Calculated properties

Compound, Case, Functional, Remark, Result
"aminated monoclinic HfO2(001), with 3.8 bridging NH2 and 3.8 bridging OH per nm²", "reaction [C6H6N]* + MoO2Cl2 → Cl* + [C6H6N]MoO2Cl at a full inhibitor layer of aniline (bound by aniline + NH2* → C6H6N* + NH3; 3.8 per nm²), less one molecule per cell,, 1.06 nm² cell", ωB97M-V//r2SCAN+rVV10, not checked against measurements; the slab has a lower form, reaction energy (from the separated reactants to the separated products) 0.59 eV
clean ruthenium (0001) surface, "reaction HfCp(NMe2)3 → C11H22HfN3* + H* (by C-H scission; HfCp(NMe2)3 = (cyclopentadienyl)tris(dimethylamido)hafnium) at a full inhibitor layer of benzenethiol (bound by PhSH → C6H5S* + ½ H2; 1.9 per nm²), 1.57 nm² cell, gas at 10 Pa", transition-state theory on r2SCAN+rVV10, "not checked against measurements; the inhibitors move aside, over an unknown barrier; with estimated vibrations", Arrhenius activation energy of the reaction from the adsorbed state (250 °C) 1.03 eV; log10 of the prefactor of the reaction from the adsorbed state in s⁻¹ (250 °C) 8.4; log10 of the rate constant of the reaction from the adsorbed state in s⁻¹ (250 °C) -1.5; log10 of the reverse rate constant in s⁻¹ (250 °C) 6.5; log10 of the reaction probability per collision (250 °C) -12.9
clean tungsten (110) surface, "bis(cyclopentadienyl)dimethylhafnium adsorbed on a full inhibitor layer of aniline (bound by aniline → C6H6N* + ½ H2; 2.7 per nm²), less one molecule per cell,, 1.48 nm² cell, gas at 10 Pa", transition-state theory on optB88-vdW//r2SCAN+rVV10, not checked against measurements; with estimated vibrations, "log10 of the equilibrium fractional coverage by the intact molecule, ignoring reactions (250 °C) -3.7"
"TiN (100), bare", "bis(ethylcyclopentadienyl)ruthenium adsorbed on a full inhibitor layer of methanesulfonic acid (bound by MeSO3H → CH3SO3* + ½ H2; 5.6 per nm²), 1.78 nm² cell", rev-vdW-DF2//r2SCAN+rVV10, not checked against measurements, molecular adsorption energy (negative if bound) -0.59 eV
clean copper (100) surface, "tricarbonyl(trimethylenemethane)ruthenium adsorbed on a full inhibitor layer of aniline (bound by aniline → C6H6N* + ½ H2; 3.9 per nm²), less one molecule per cell,, 1.01 nm² cell", rev-vdW-DF2//r2SCAN+rVV10, not checked against measurements, molecular adsorption energy (negative if bound) -0.58 eV
methylated amorphous SiO2 with 2.8 Si-CH3/nm² and 1.4 OH/nm² (model of SiOCH), "bis(ethylcyclopentadienyl)ruthenium adsorbed on a full inhibitor layer of (3-aminopropyl)triethoxysilane (bound by APTES + H* → SiC7H18NO2* + C2H6O; 0.7 per nm²), 1.45 nm² cell", transition-state theory on HSE06-D3(BJ)//r2SCAN+rVV10, not checked against measurements; one patch of a glass that a learned potential made; the slab may have a lower form; with estimated vibrations, Arrhenius activation energy of molecular desorption (250 °C) 0.81 eV; log10 of the rate constant of molecular desorption in s⁻¹ (150 °C) 8.6; log10 of the rate constant of molecular desorption in s⁻¹ (250 °C) 10.5; log10 of the rate constant of molecular desorption in s⁻¹ (350 °C) 11.7
non-crystalline Si3N4 with 4.3 surface NH2 and 4.3 surface NH per square nanometer, "tetrakis(dimethylamido)hafnium adsorbed on a full inhibitor layer of phenol (bound by phenol → C6H5O* + H*; 1.7 per nm²), 1.16 nm² cell", transition-state theory on rev-vdW-DF2//r2SCAN+rVV10, not checked against measurements; one patch of a glass that a learned potential made; the slab has a lower form; with estimated vibrations, Arrhenius activation energy of molecular desorption (250 °C) 0.87 eV; log10 of the rate constant of molecular desorption in s⁻¹ (150 °C) 8.7; log10 of the rate constant of molecular desorption in s⁻¹ (250 °C) 10.7; log10 of the rate constant of molecular desorption in s⁻¹ (350 °C) 12.0
"Si(100)-(2×1), with one H on each dimer atom", "bis(cyclopentadienyl)nickel adsorbed, 1.18 nm² cell, gas at 10 Pa", transition-state theory on rev-vdW-DF2//r2SCAN+rVV10, not checked against measurements, "log10 of the equilibrium fractional coverage by the intact molecule, ignoring reactions (250 °C) -8.2"
amorphous WO3 with 4.1 OH/nm² (model of the native oxide on W), "MoCl5 adsorbed on a full inhibitor layer of ethanol (bound by EtOH + OH* → C2H5O* + H2O; 3.4 per nm²), less one molecule per cell,, 1.46 nm² cell", transition-state theory on optB88-vdW//r2SCAN+rVV10, not checked against measurements; one patch of a glass that a learned potential made; with estimated vibrations, Arrhenius activation energy of molecular desorption (400 °C) 1.05 eV; log10 of the rate constant of molecular desorption in s⁻¹ (250 °C) 7.6; log10 of the rate constant of molecular desorption in s⁻¹ (400 °C) 9.9; log10 of the rate constant of molecular desorption in s⁻¹ (550 °C) 11.3
"amorphous Al2O3 with 7.2 OH per nm², carrying the product of O-H* + Ru(acac)2(CO)2 → O-Ru(acac)(CO)2* + Hacac", "H2 adsorbed, 2.22 nm² cell, gas at 10 Pa", transition-state theory on r2SCAN+rVV10, not checked against measurements; one patch of a glass that a learned potential made; the slab has a lower form, "log10 of the equilibrium fractional coverage by the intact molecule, ignoring reactions (250 °C) -3.8"
"amorphous MoO3 slab with a surface OH density of 4.1 per nm², modeling the native oxide on molybdenum", "reaction O-H* + HfCl4 → O-HfCl3* + HCl at a full inhibitor layer of pyridine (bound by pyridine → C5H4N* + H*; 2.0 per nm²), less one molecule per cell,, 1.46 nm² cell, gas at 10 Pa", transition-state theory on optB88-vdW//r2SCAN+rVV10, not checked against measurements; a structure isn't fully relaxed; one patch of a glass that a learned potential made; with estimated vibrations, Arrhenius activation energy of desorption of the gaseous product (250 °C) 0.51 eV; log10 of the rate constant of desorption of the gaseous product in s⁻¹ (250 °C) 10.7